DFT results

Q: What does WC give for the (110) surface of B2 CoAl (Pm-3m) (16.2 Å film) (remark: doubtful: it includes the strain energy of another functional's geometry)?
A: The surface energy is 2.4 J/m2.

Q: What does PET-MAD-S 1.6 (machine-learned potential) give for a tetragonal ordered PdGe0.5Si0.5(110) slab (P4/mmm) (thickness t = 8.6 Å)?
A: The surface energy is 0.8 J/m2.

Task: estimate the PET-OMat-S (machine-learned potential) result for a rutile vanadium dioxide(100) slab (thickness t = 6.8 Å).
Answer: surface energy 1.0 J/m2

Task: estimate the DFT-PBE result for the (110) surface of L10 FeNi (P4/mmm) (8.7 Å film) (remark: doubtful: it includes the strain energy of another functional's geometry).
Answer: surface energy 2.4 J/m2

Q: What does PET-OMat-S (machine-learned potential) give for a rutile tin dioxide(001) slab (thickness t = 8.0 Å)?
A: The surface energy is 1.9 J/m2.

Task: estimate the DFT-PBE result for a B1 potassium fluoride(001) slab (thickness t = 10.8 Å).
Answer: surface energy 0.2 J/m2

Task: estimate the DFT-PBE result for a tetragonal FePt2Hg(110) slab (P4/mmm) (thickness t = 6.1 Å).
Answer: surface energy 1.3 J/m2

Q: What does MACE-MPA-0 (machine-learned potential) give for the (110) surface of LaAlGe (I41md) (6.2 Å film)?
A: The surface energy is 0.9 J/m2.

Q: What does DFT-PBE give for the (10-10) surface of wurtzite InN (P63mc) (15.3 Å film) (remark: doubtful: it includes the strain energy of another functional's geometry)?
A: The surface energy is 1.3 J/m2.

Q: What does DFT (LDA) give for the (11-20) surface of In3Ga2P4As (R3m) (6.2 Å film) (remark: doubtful: it includes the strain energy of another functional's geometry)?
A: The surface energy is 0.8 J/m2.

Q: What does PET-OMAD-S+D3(BJ) (machine-learned potential) give for a tetragonal Ga3PSb2(100) slab (I-4m2) (thickness t = 6.3 Å)?
A: The surface energy is 0.9 J/m2.

Q: What does r2SCAN+D3(BJ)-ATM give for a cubic MoRu(110) slab (Pm-3m) (thickness t = 11.0 Å) (remark: doubtful: the cells may differ in a second way, such as a distortion that only some of them made, so their differences needn't come from the stated change)?
A: The surface energy is 2.2 J/m2.

Task: estimate the PET-OMat-S (machine-learned potential) result for the (110) surface of NiCuSi (F-43m) (7.6 Å film).
Answer: surface energy 1.4 J/m2

Task: estimate the PET-OMat-S (machine-learned potential) result for the (110) surface of orthorhombic CrVO4 (Cmcm) (4.6 Å film).
Answer: surface energy 0.4 J/m2

Task: estimate the DFT-PBEsol result for the (111) surface of L12 Cu3Au (Pm-3m) (4.3 Å film).
Answer: surface energy 1.4 J/m2

Q: What does DFT-PBEsol give for the (11-20) face of rhombohedral thallium bismuth sulfide (TlBiS2) (R-3m) (thickness t = 6.1 Å)?
A: The surface energy is 0.6 J/m2.

Task: estimate the DFT (LDA) result for a rhombohedral ordered Al0.5In0.5N(11-20) slab (R-3m) (thickness t = 7.6 Å).
Answer: surface energy 2.2 J/m2

Task: estimate the PET-OMAD-S (machine-learned potential) result for a monoclinic Ta2NbC3(100) slab (C2/m) (thickness t = 6.7 Å).
Answer: surface energy 1.6 J/m2

Q: What does DFT-PBE give for an orthorhombic TiWAl4(010) slab (Amm2) (thickness t = 7.7 Å)?
A: The surface energy is 1.7 J/m2.

Task: estimate the DFT-r2SCAN result for the (101) surface of Na4SSe (P4/mmm) (3.8 Å film).
Answer: surface energy 0.3 J/m2

Task: estimate the DFT-PBEsol result for the (11-20) surface of CaZn2P2 (P-3m1) (6.0 Å film).
Answer: surface energy 0.9 J/m2

Task: estimate the revPBE+D3(BJ) result for a monoclinic Ga2AlP2As(010) slab (Cm) (thickness t = 3.9 Å) (remark: doubtful: it includes the strain energy of another functional's geometry).
Answer: surface energy 1.0 J/m2

Task: estimate the rev-vdW-DF2 result for the (010) surface of TiW2 (Cmmm) (6.7 Å film) (remark: doubtful: it includes the strain energy of another functional's geometry).
Answer: surface energy 3.0 J/m2

Q: What does DFT-PBEsol give for a hexagonal sodium antimonide(0001) slab (thickness t = 9.5 Å) (remark: doubtful: it includes the strain energy of another functional's geometry)?
A: The surface energy is 0.3 J/m2.

Task: estimate the DFT-PBE result for the (001) surface of WGeSi (Cmcm) (6.9 Å film).
Answer: surface energy 1.9 J/m2

Q: What does PET-OMat-S (machine-learned potential) give for an orthorhombic Al3AsSb2(010) slab (Imm2) (thickness t = 19.1 Å)?
A: The surface energy is 0.5 J/m2.

Task: estimate the DFT-r2SCAN result for the (100) surface of Re2Ni4GaAl (C2/m) (7.1 Å film) (remark: doubtful: it includes the strain energy of another functional's geometry).
Answer: surface energy 2.4 J/m2

Q: What does DFT-PBEsol give for a cubic MoCo3(111) slab (Pm-3m) (thickness t = 4.1 Å)?
A: The surface energy is 2.7 J/m2.

Task: estimate the SevenNet-0 (machine-learned potential) result for the (11-20) surface of MnCoSn (P63/mmc) (6.4 Å film).
Answer: surface energy 1.3 J/m2

Q: What does PET-MAD-S 1.6 (machine-learned potential) give for an orthorhombic TiMo(100) slab (Cmmm) (thickness t = 7.9 Å)?
A: The surface energy is 2.7 J/m2.

Q: What does PET-MAD-S 1.6 (machine-learned potential) give for a rhombohedral Ga2NAs(11-20) slab (R3m) (thickness t = 7.2 Å)?
A: The surface energy is 0.3 J/m2.

Task: estimate the SevenNet-0 (machine-learned potential) result for the (0001) surface of Sr3CrN3 (P63/m) (7.9 Å film).
Answer: surface energy 0.3 J/m2